DFT results

At the PBEsol at r²SCAN's lattice level, B on the Ge site in α-quartz GeO₂ (charge -1, C2 symmetry) shows a ⟨d(B–O)⟩ over 4 O neighbors of the defect B of 1.485 Å.